Simulation summary

a-GeS2, one H2O molecule, single-cell bottleneck, center-to-nearest-atom distance 2.97 Å in the pristine glass, closest approach 2.76 Å between H and S by r2SCAN+rVV10 (remark: not checked against measurements; a learned potential made the glass; what the saddle joins is unconfirmed; the top is approximate, as no saddle converged) -> energy barrier for permeation from the gas phase to the highest saddle point on the most favourable path through the glass -0.15 eV, ETS − E_min for diffusion (TS: highest point of the easiest path through the glass, min: lowest-energy site) 0.51 eV, zero-point energy correction to the permeation barrier 0.03 eV
near-interface C_Si defect in SiO2/4H-SiC(1-100), 1.3 Å into the amorphous SiO2 from interface 1, at a site bonded to 4 O, Fermi level at the VBM of 4H-SiC, against graphite and Si by HSE06 hybrid DFT (remark: one site in one model; not checked against measurements) -> ΔEf, charge state +1 7.09 eV, ΔEf, charge state 0 6.72 eV
gas-phase dissociation BBr3(NHMe2) → BBr2(NHMe2) + Br by r2SCAN-D4//ωB97X-D3(BJ) (remark: not checked against measurements) -> bond dissociation energy (BDE) at 0 K 3.96 eV
HfO2 [Pca21], La on Hf's site next to Ta on Hf's site, charge -1, spin 1/2, about C1 symmetry, nucleus: Hf with 7 O at 2.04 to 2.23 Å, 3.5 Å from the atom with the most spin by r2SCAN on HSE06 geometries (remark: the electron may be partly the host's own) -> site spin magnetisation (Voronoi-cell integration) 0.006 electrons
cubic HfC [Fm-3m], substitutional Mn impurity at the Hf site (Mn_Hf), chemical-potential range limited by precipitation of the pure elements or by vacancies forming spontaneously, without other compounds as competing phases by r2SCAN meta-GGA (remark: not checked against measurements) -> dissolution energy of Mn from bulk Mn (Hf-rich) 2.81 eV, dissolution energy of Mn from bulk Mn (C-rich) 1.37 eV
monoclinic ZrO2, substitutional C impurity at the O site (C_O), O site with 3 Zr ligands, mean bond length 2.09 Å, net spin moment 1 μB when the charge is +1 and 0 μB when it is 0, metastable geometry at charge 0 by r2SCAN meta-GGA (remark: one charge is never the lowest (negative U)) -> mass-weighted structural difference ΔQ = (Σ mi ΔR_i²)^½ between charge states +1 and 0 1.87 amu^½ Å, peak atomic displacement for the +1/0 charge-state pair 0.11 Å
a single Ni adatom on Pt(111) under 3% of biaxial compression by DFT (PBEsol) (remark: the same calculation in r2SCAN+rVV10 missed its lab check on metal adatoms) -> atomic adsorption energy with respect to the isolated atom (negative means binding) -4.285 eV
monoclinic Al7BN8 [Cm], substitutional Sc impurity at the B site (Sc_B), alloy with an ordered atomic arrangement by r2SCAN meta-GGA (remark: this charge state isn't settled) -> shortest Sc–N bond length, q = -2 2.05 Å, scandium displacement from the lattice site in the -2 charge state 0.17 Å
diffusion of V_Ta along the (11-22) twin interface in TaN (WC type) by DFT (PBEsol) (remark: not checked against measurements; the defect probably lies lower away from the boundary) -> segregation energy relative to the same defect in bulk TaN (negative = favourable) -1.18 eV
scission of the Si–P linkage in SiF3–PH2 (cluster representing Si:P) by the HF2⁻ anion in water, 1 M etchant, 3 more waters treated explicitly, associative channel by ωB97M-V/SMD//B3LYP-D4 (remark: this method missed its lab check; no saddle was found, so a constrained structure stands in for it; in ωB97M-V/SMD it lies below a neighboring minimum, so is no barrier from that side) -> Gibbs free energy change at 25 °C from the separated reactants to transition state 1 (Si-F bond-forming step) 29.7 kJ mol⁻¹
MoSe2 (2H polytype, P63/mmc) containing 3.2×10²⁰ P atoms per cm³ on 1% of its Se lattice sites, bulk layered structure, superlattice of neutral dopant atoms, dopant-free r2SCAN+rVV10 cell parameters by r2SCAN on r2SCAN+rVV10 geometries (remark: not checked against measurements) -> SOC correction to EV − EF in a rigid-band model of the pristine host at equal hole density 0.001 eV
P-decorated Σ9 (114)[1-10] symmetric tilt grain boundary in bcc W, interstitially segregated, 1.17 solute atoms per square nanometre by PBEsol+SOC + Landauer transport (remark: the same calculation in r2SCAN missed its lab check on pure metals' clean boundaries; may not be converged) -> increase in resistance-area product over the clean boundary 0.040 fΩ m², resistance-area product 1.64 fΩ m², average electron reflection coefficient 56.9 %, area-normalized Landauer conductance 0.3478 ×10¹⁵ S/m²
•Ga≡As3 defect near the Al2O3/In0.5Ga0.5As(110) interface, 0.8 Å into the In0.5Ga0.5As from interface 2, the lower (110) face of In0.5Ga0.5As against Al2O3, total charge 0, reaction: Ga-H → H in one of that atom's back bonds by RPBE (remark: one path at one site in one model; the bonds that change differ from those named; not checked against measurements) -> activation energy of the forward reaction 1.36 eV, Ea,rev 0.46 eV, reaction energy ΔEr (EFS − EIS) 0.90 eV
cubic ordered Mg0.75Cd0.25Te [P-43m], substitutional Na impurity at the Mg site (Na_Mg), atomically ordered alloy, each species in equilibrium with its pure elemental phase by r2SCAN+rVV10 with HSE06 band edges (remark: not checked against measurements) -> formation energy with the Fermi level at midgap 0.88 eV, energetically most favorable charge state, Fermi level halfway between VBM and CBM -1 e
a shorted capacitor of polar (Pca21) Hf0.5Zr0.5O2 (001) between Au(111) electrodes, 8 cation planes thick, ordered alloy, fcc Au strained to fit the film, abrupt single-domain model, polarization counted from cubic fluorite by RPBE on r2SCAN+rVV10 geometries (remark: not checked against measurements; an electrode reconstructed) -> out-of-plane electric field in the film (negative when opposite to the polarization) 0.6 MV/cm
the product complex of the gas-phase abstraction Rh(EtCp)(CO)2 + F → Rh(cyclo[C(CHCH3)CHCHCHCH])(CO)2 + HF, doublet by PW6B95-D3(BJ)//ωB97X-D3(BJ) (remark: not checked against measurements) -> ΔH(298 K) relative to separated reactants -225.5 kJ mol⁻¹
beta-Si3N4 [P63/m], Al on Si's site next to a vacancy of N, charge -1, Cs symmetry, local vibrational mode: the 2nd highest of 2, mostly of atoms other than the defect's Al, in a phonon gap by r2SCAN meta-GGA (remark: its lab check passed, but had no case like this) -> harmonic ¹⁴N → ¹⁵N isotope shift for an N atom 1.88 Å from the defect Al atom -14.4 cm⁻¹
(OH + H)/GaN(10-10) at full coverage (one OH atop each surface Ga, one H atop each surface N), band of the antisymmetric Ga-N stretch of NH bonded to three Ga (mixed with the Ga-O stretch of OH bonded to Ga; 11 modes per cell), cell area 1.0 nm² by r2SCAN+rVV10 -> average bond length for the stretching mode 1.946 Å, axial component of the bond's Cartesian interatomic force constant 8.9 eV/Å²
borosilicate glass with four B for every 15 Si, containing one interstitial Rh atom, charge q = 0, average of all cells by r2SCAN meta-GGA (remark: not checked against measurements; the glass is a bond-switching model) -> migration barrier over 10 Å from the lowest-energy site 1.06 eV
monoclinic (P21/c) HfO2 with Gd on 6.25% of the cation sites and compensating vacancies on 1.56% of the O sites, clamped to the polar phase's (001) plane at +3% biaxial strain, in its own lowest orientation, one quasi-random Hf30Gd2O63 cell by DFT-LDA (remark: not checked against measurements) -> ΔE relative to the polar Pca2_1 film -103.7 meV per formula unit
ordered inverse spinel Zn2SnO4 [P4122], substitutional B impurity at the O site (B_O), 8d lattice site, coordination shell of 2 zinc and 2 tin atoms, mean neighbour distance 2.11 Å by r2SCAN meta-GGA (remark: this charge state isn't settled) -> boron Bader net charge at a total defect charge of +1 1.39 e
otherwise H-terminated Si(110), band of the Si-H stretch of SiH3 bonded to Ge (one mode per cell) at the reacting site after the step Si2H6(g) → SiH3* + SiH3* (at two bonded surface atoms (bare Si and bare Ge)), cell area 1.3 nm² by r2SCAN+rVV10 (remark: the product may have lower forms) -> average bond length for the stretching mode 1.479 Å, axial component of the bond's Cartesian interatomic force constant 17.2 eV/Å²
amorphous indium gallium zinc oxide with an atomic ratio of In:Ga:Zn = 1:4:1, O atom (bonded to 2 In, 1 Ga and 1 Zn; 3.89 Å from the defect) at an O vacancy holding one H (charge -1; as H on metal; the missing O was bonded to 3 Ga and 1 Zn; nearest metals Ga at 1.5 Å, Ga at 1.8 Å, Zn at 2.2 Å, Ga at 2.4 Å and Zn at 3.4 Å) by LAK on r2SCAN geometries (remark: such values missed their lab check; a learned potential made the glass; it may ionize in a larger cell; metals trap two of the electrons, and in HSE06 such forms are almost never as stable as charge +1) -> C_Q(¹⁷O) 3.29 MHz
alpha-Al2O3 [R-3c], O–La complex (O_i–La_Al), charge +1, spin 1/2, about C1 symmetry, nucleus: O with 3 Al at 1.84 to 1.95 Å and 1 La at 2.52 Å, 3.34 Å from the atom with the most spin by HSE06 hybrid DFT -> principal component of A(¹⁷O) with the smallest absolute value -4.98 MHz, ¹⁷O principal hyperfine coupling constant (middle by magnitude) -5.07 MHz, largest-magnitude principal value of the ¹⁷O hyperfine tensor -31.7 MHz, A_iso^core(¹⁷O) 7.18 MHz